formula  space group  experiment  method  band gap E<sub>g</sub> neglecting spin-orbit coupling (r2SCAN) [eV]
C14H15NO3S  P21  -  r²SCAN  3.18
LaSbO3  P21/m  -  r²SCAN  1.79
Be<sub>2</sub>Br<sub>8</sub>Pt  C2/m, No. 12  -  r²SCAN  1.59
Cs<sub>3</sub>Se<sub>3</sub>Tl  C2/m, No. 12  -  r²SCAN  1.93
C<sub>10</sub>H<sub>13</sub>NO<sub>5</sub>  P-1, No. 2  -  r²SCAN  2.71
BeBr<sub>4</sub>Li<sub>2</sub>  I-42m, No. 121  -  r²SCAN  5.76
Ge<sub>2</sub>Na<sub>6</sub>Se<sub>7</sub>  C2/c, No. 15  -  r²SCAN  2.19
Cs2Zr(BO3)2  R-3m  -  r²SCAN  4.02
AsRuTe  P2<sub>1</sub>/c, No. 14  -  r²SCAN  1.08
Ge<sub>2</sub>HfO<sub>6</sub>  C2/c, No. 15  -  r²SCAN  4.75
Au<sub>4</sub>BrCl<sub>3</sub>  Cmm2, No. 35  -  r²SCAN  2.00
C15H10BrClO2S  P-1  -  r²SCAN  3.60
AgAt<sub>3</sub>K<sub>4</sub>  Cmmm, No. 65  -  r²SCAN  2.13
As<sub>5</sub>Ca<sub>8</sub>H  I-4, No. 82  -  r²SCAN  1.65
IInLi<sub>2</sub>O<sub>6</sub>  R3, No. 146  -  r²SCAN  2.41
C<sub>7</sub>H<sub>8</sub>O<sub>2</sub>S  P-1, No. 2  -  r²SCAN  2.81
rhombohedral CsF<sub>3</sub>Pb  -  -  r²SCAN  4.10
Cl<sub>2</sub>F<sub>4</sub>NaSb  P4<sub>2</sub>/m, No. 84  -  r²SCAN  4.13
Na2MoO4  Fd-3m  optical gap 4.57 eV (absorption edge from [F(R)hv]^2 plot, UV-Vis diffuse reflectance)  r²SCAN  4.86
Sc<sub>2</sub>Se<sub>3</sub>  C2/m, No. 12  Sc2Se3 (Fddd): band gap 2.13 eV  r²SCAN  0.93
CdCl<sub>2</sub>O<sub>2</sub>PbSr  Cm, No. 8  -  r²SCAN  3.34
F<sub>8</sub>O<sub>2</sub>V<sub>2</sub>Zn  P-1, No. 2  -  r²SCAN  3.55
Ag<sub>2</sub>O<sub>7</sub>P<sub>2</sub>Pb  P-1, No. 2  -  r²SCAN  2.76
Rb2Hf3OF12  R-3m  -  r²SCAN  7.03